Computed values

formula & symmetry & system & functional & remark & result \\
\hline
Mo2SiGe3 & Cm & (010) surface, 9.8 Å film & LDA & - & workfunction 4.87 eV \\
CrMn2AuN & P2 & As substituting for Au, 1 in 6 & PBEsol+DMFT & - & largest persistent d-electron local moment in the paramagnet 3.168 μB; instantaneous d-shell moment (maximum over sites) 3.424 μB \\
Zn2SiO5 & Imm2, No. 44 & gallium substitutional on silicon, 1 out of 4 & MACE-MPA-0+D3(BJ) (machine-learned potential) & - & ΔE_sub 4.29 eV \\
InAl3As3Sb & R3m, No. 160 & neutral arsenic interstitial, relative to the pure elements, supercell of 32 atoms & PBEsol & - & formation energy 2.42 eV \\
HfSiC2 & P6_3mc, No. 186 & - & r2SCAN & doubtful & formation energy from the elements -0.23 eV per atom \\
FePt4Ni4 & I4/mmm, No. 139 & (110) facet, 11.1-Å-thick slab & r2SCAN+rVV10 & - & E_surf 2.42 J/m² \\
pyrite-type iridium oxide & - & zinc substitutional on iridium, 1 out of 16 & OFR2 & doubtful: it includes the strain energy of another functional's geometry & ΔE_sub -0.83 eV \\
In3Ga3As5Sb & Pmm2, No. 25 & lead substitutional on indium (next to 4 As), 1 out of 6 & HSE06 & doubtful & ΔE_sub 1.49 eV \\
HfMnIrRh & F-43m, No. 216 & neutral rhodium-on-manganese antisite defect, relative to the pure elements, supercell of 32 atoms & PBEsol & - & formation energy 0.65 eV \\
CsBr (cesium bromide) & - & (10-10)-cut slab, roughly 13 Å in thickness, outermost Cs sites occupied by Tl & r2SCAN & - & ionization energy 5.91 eV \\
Rh2PtNi & P4/mmm & Ir substituting for Pt, 1 in 8 & PBEsol & - & cell length a 3.743 Å; c 3.775 Å; average distance from the dopant site to its 12 nearest neighbors 2.634 Å; relative change in volume per atom -0.204 % \\
NaLiPo & P4/nmm, No. 129 & phosphorus substitutional on polonium, 1 out of 8 & HSE06 & doubtful: a missing or small moment may come from starting with too little spin, or none & calculated largest gap near E_F 1.893 eV; calculated energy gap between occupied and unoccupied states 0.000 eV \\
In6NPSb4 & Pmm2, No. 25 & neutral indium vacancy defect (next to 2 P and 2 Sb), relative to the pure elements, supercell of 24 atoms & r2SCAN & - & formation energy 3.25 eV \\
bixbyite In2O3 & Ia-3 & Ru substituting for In (site 1 of 2), 1 in 16 & r2SCAN+rVV10 & doubtful: it includes the strain energy of another functional's geometry & ΔE_sub 2.94 eV \\
Ti6Ru5Ir & Immm, No. 71 & (001) facet, 19.4-Å-thick slab & MS-PBEl & doubtful: it includes the strain energy of another functional's geometry & E_surf 2.68 J/m² \\
FeCo4Al5 & P4/mmm & - & r2SCAN & - & formation energy from the elements -0.47 eV per atom \\
SrMnSb2 & P4/nmm & (100) surface, 8.7 Å film & BLYP & not the ground state & average DOS within approximately ±0.2 eV of the Fermi level 0.677 states/eV per atom; spin polarisation near the Fermi level 6.28 %; highest spin moment of any atom 3.046 μB \\
SrMgLaIn & - & (110)-cut slab, thickness ≈ 14 Å & HSE06 & - & average DOS within approximately ±0.2 eV of the Fermi level 0.707 states/eV per atom \\
Ba2PbZr3O9 & C2 & - & r2SCANh & doubtful: it includes the strain energy of another functional's geometry & E_mix (ref. PbZrO3 and BaZrO3, both Amm2) 4.002 meV/atom \\
SrPt2GaAl & I-4m2 & Co substituting for Pt, 1 in 10 & r2SCAN & - & average DOS within approximately ±0.4 eV of the Fermi level 0.483 states/eV per atom \\
BaVAsO6 & P312 & (11-20) surface, 7.5 Å film & HSE06 & - & electron affinity (EA) 4.80 eV \\
Mg2SiO4 (magnesium orthosilicate) & Cmc2_1, No. 36 & cadmium substitutional on magnesium (4-fold site), 1 out of 20 & HSE06 & doubtful: a label or description may not fit the structure that was computed & average distance from the dopant site to its 4 nearest neighbors 2.207 Å \\
Ba2CdB2O6 & C2/m & (100) surface, 8.5 Å film & r2SCAN+D3(BJ)+SOC & - & calculated energy gap 3.18 eV \\
HfZrPd2Cu2In2 & P-4m2 & - & mTASK & - & average DOS within approximately ±0.4 eV of the Fermi level 0.364 states/eV per atom \\